DFT results

r2SCAN with spin–orbit coupling gives CB electrons in monoclinic copper scandium telluride (CuScTe2) [No. 12] (remark: The undoped crystal's own electrons and holes change the coefficient by 10 μV/K or more up to 10¹⁹ per cm³ at 300 K, up to 10²⁰ at 600 K and up to 10²⁰ at 900 K, and the second set's often at heavier doping and lower temperature too. Those values, of which some even have their sign reversed, hang on the gap, and on giving electrons and holes the same relaxation time. r2SCAN usually makes a gap too narrow. HSE06 gives these bands a gap of 0.48 eV) a highest power factor over relaxation time (with a coefficient of at least 100 microvolt per K, 300 K) of 11 ×10¹⁰ W/(m K² s). r2SCAN with spin–orbit coupling predicts that CB electrons in monoclinic Cu3PSe3S [No. 8] (remark: The undoped crystal's own electrons and holes change the coefficient by 10 μV/K or more up to 10¹⁸ per cm³ at 600 K and up to 10¹⁹ at 900 K, and the second set's often at heavier doping and lower temperature too. Those values hang on the gap, and on giving electrons and holes the same relaxation time. r2SCAN usually makes a gap too narrow. HSE06 gives these bands a gap of 1.10 eV) has a highest power factor over relaxation time (with a coefficient of at least 100 microvolt per K, 300 K) of 4.9 ×10¹⁰ W/(m K² s) and a highest power factor over relaxation time (with a coefficient of at least 100 microvolt per K, 600 K) of 17 ×10¹⁰ W/(m K² s). HSE06 with spin–orbit coupling gives holes in CaC4O4 [I41/amd] (remark: The holes are so heavy that they may hop rather than move in bands, which the calculation assumes) a highest power factor over relaxation time (300 K) of 18 ×10¹⁰ W/(m K² s), a highest power factor over relaxation time (600 K) of 17 ×10¹⁰ W/(m K² s) and a highest power factor over relaxation time (900 K) of 14 ×10¹⁰ W/(m K² s). HSE06 with spin–orbit coupling predicts that electrons in Ca2AlSbO6 [P21/c] has a highest power factor over relaxation time (300 K) of 2.9 ×10¹⁰ W/(m K² s), a highest power factor over relaxation time (600 K) of 8.0 ×10¹⁰ W/(m K² s) and a highest power factor over relaxation time (900 K) of 14 ×10¹⁰ W/(m K² s).